Calculations on CsAc2CuSe4 (Cmcm) with r²SCAN+rVV10 yield a cell volume per atom of 32.1 Å³ per atom.